{"formula": "trigonal titanium oxide TiO2", "sg": "P3_221", "xc": "DFT (PBE)", "E_form [eV per atom]": -3.03, "measured": "TiO2 (phase not stated): formation enthalpy -944.7 kJ/mol (298 K)"}
{"formula": "rhombohedral hafnium niobium carbide HfNbC2", "sg": "R-3m", "xc": "DFT (PBEsol)", "E_form [eV per atom]": -0.84}
{"formula": "monoclinic KAgGeO3", "sg": "C2/c", "xc": "PBE+D3(BJ)", "remark": "doubtful: it includes the strain energy of another functional's geometry", "E_form [eV per atom]": -1.29}
{"formula": "monoclinic GeCSi3", "sg": "Cm", "xc": "DFT (PBEsol)", "E_form [eV per atom]": 0.22}
{"formula": "monoclinic Sn3SeTe2", "sg": "C2/m", "xc": "MACE-MPA-0 (machine-learned potential)", "E_form [eV per atom]": -0.34}
{"formula": "monoclinic intermetallic TaNb2Co8Al", "sg": "Cm", "xc": "DFT (PBEsol)", "E_form [eV per atom]": -0.28}
{"formula": "trigonal intermetallic RuRh2Al3", "sg": "P-3m1", "xc": "MACE-MPA-0 (machine-learned potential)", "E_form [eV per atom]": -0.99}
{"formula": "tetragonal magnesium zinc fluoride MgZnF4", "sg": "P-42_1m", "xc": "DFT (PBE)", "E_form [eV per atom]": -2.91}
{"formula": "hexagonal vanadium molybdenum nitride VMoN2", "sg": "P-6m2", "xc": "DFT-LDA", "remark": "doubtful: it includes the strain energy of another functional's geometry", "E_form [eV per atom]": -1.23}
{"formula": "orthorhombic tungsten zirconium molybdenum selenide WZrMo2Se8", "sg": "Pmm2", "xc": "rev-vdW-DF2", "E_form [eV per atom]": -0.72}
{"formula": "hexagonal titanium chromium molybdenum nitride Ti3Cr2MoN6", "sg": "P-6", "xc": "DFT (PBEsol)", "E_form [eV per atom]": -1.05}
{"formula": "Be4TiV", "sg": "F-43m", "xc": "DFT (PBEsol)", "E_form [eV per atom]": -0.18}